{"formula": "diamond cubic Si", "case": "O–S complex (O_i–S_Si), total magnetic moment 0 μB for q = +2 and 1 μB for q = +1", "xc": "HISS", "remark": "other motions may carry the capture; the carrier moves to other atoms on the way, and a lower barrier may exist; such barriers missed their lab check, and real ones can be far lower", "Marcus barrier for electron capture in charge state +2 [eV]": 0.24}
{"formula": "low quartz (SiO2)", "case": "Zr–Zr complex (ZrSi–ZrSi), overall spin moment 0 μB when the defect charge is 0, 1 μB when it is -1, metastable arrangement when it is 0", "xc": "DD-r2SCAN", "remark": "the same atoms are lower as another defect; the pair isn't bound at some charges; the carrier changes its orbital on the way; such barriers missed their lab check, and real ones can be far lower", "Marcus barrier for electron capture in charge state 0 [eV]": 0.00}
{"formula": "bixbyite In2O3", "case": "As at the O position (AsO), total magnetic moment 1 μB for q = +2 and 0 μB for q = +1", "xc": "HISS", "remark": "it has rearranged away from the named sites; one charge is never the lowest (negative U); the host also self-traps holes; such barriers missed their lab check, and real ones can be far lower", "Marcus hole-capture barrier, q = +1 [eV]": 0.33}
{"formula": "sapphire (Al2O3)", "case": "interstitial Ni atom (Ni_i), total magnetic moment 1 μB for q = +3 and 2 μB for q = +2", "xc": "DFT-r2SCAN", "remark": "from an extrapolated curve; such barriers missed their lab check, and real ones can be far lower", "Marcus hole-capture barrier, q = +2 [eV]": 0.22}
{"formula": "monoclinic HfO2", "sg": "P21/c", "case": "W on Hf's site next to interstitial H, net spin 1 μB at charge +2 and 2 μB at charge +1, in a metastable form at charge +1", "xc": "DFT-r2SCAN", "remark": "the spin is unsure; the pair isn't bound at some charges; such barriers missed their lab check, and real ones can be far lower", "Marcus barrier for electron capture in charge state +2 [eV]": 0.32}
{"formula": "m-ZrO2", "case": "Au at the Zr position (AuZr), total magnetic moment 0 μB for q = +1 and 1 μB for q = 0", "xc": "DD-r2SCAN", "remark": "one charge is never the lowest (negative U); the carrier changes its orbital on the way; one vibration describes it poorly; the host also self-traps holes; from an extrapolated curve; such barriers missed their lab check, and real ones can be far lower", "Marcus hole-capture barrier, q = 0 [eV]": 0.14}
{"formula": "β-Ga2O3", "sg": "No. 12", "case": "vacancy–N complex (VGa–NO), 4 O around the Ga site (mean 1.84 Å) and 3 Ga around the O site (mean 1.87 Å), M = 1 μ_B for charge +1, 2 μ_B for charge 0, charge +1 in its metastable form", "xc": "HISS", "remark": "it has rearranged away from the named sites; the same atoms are lower as another defect; one charge is never the lowest (negative U); one vibration describes it poorly; from an extrapolated curve; such barriers missed their lab check, and real ones can be far lower", "Marcus barrier for electron capture in charge state +1 [eV]": 0.20}